According to r2SCAN meta-GGA, a P$_{\mathrm{Si}}$-P$_{\mathrm{Si}}$ pair in beta-trisilicon tetranitride (charge -2) (remark: such values missed their lab check) has an initial-state N 1s binding-energy shift from the perfect crystal (one atom 1.6 Å from the defect's centre) of -2.03 eV, an initial-state N 1s binding-energy shift from the perfect crystal (one atom 1.7 Å from the defect's centre) of -1.12 eV, an initial-state N 1s binding-energy shift from the perfect crystal (one atom 2.1 Å from the defect's centre) of -3.33 eV, an initial-state N 1s binding-energy shift from the perfect crystal (one atom 2.2 Å from the defect's centre) of -1.49 eV, an initial-state N 1s binding-energy shift from the perfect crystal (one atom 2.7 Å from the defect's centre) of -0.24 eV and an initial-state Si 2p binding-energy shift from the perfect crystal (one atom 2.7 Å from the defect's centre) of -1.08 eV. At the r2SCAN meta-GGA level, B$_{\mathrm{Al}}$ in 2H-aluminium nitride (charge 0) (remark: such values missed their lab check) shows an initial-state N 1s binding-energy shift from the perfect crystal (one atom 1.7 Å from the defect's centre, the lower in value of 2 sorts there) of 0.28 eV, an initial-state N 1s binding-energy shift from the perfect crystal (mean over 3 atoms 1.7 Å from the defect's centre, the higher in value of 2 sorts there) of 0.37 eV and an initial-state N 1s binding-energy shift from the perfect crystal (one atom 3.1 Å from the defect's centre) of -0.21 eV. At the r2SCAN meta-GGA level, Sn$_{\mathrm{Ga}}$ in alpha-gallium mononitride (charge +1) (remark: such values missed their lab check) shows an initial-state N 1s binding-energy shift from the perfect crystal (mean over 3 atoms 2.0 Å from the defect's centre) of 0.82 eV, an initial-state N 1s binding-energy shift from the perfect crystal (one atom 2.1 Å from the defect's centre) of 0.83 eV and an initial-state N 1s binding-energy shift from the perfect crystal (one atom 3.2 Å from the defect's centre) of 0.52 eV. According to r2SCAN meta-GGA, an Al$_{\mathrm{Si}}$-Vac$_{\mathrm{O}}$ pair in sinoite (disilicon dinitride oxide) (charge -1) (remark: such values missed their lab check) has an initial-state N 1s binding-energy shift from the perfect crystal (one atom 3.4 Å from the defect's centre) of -0.66 eV.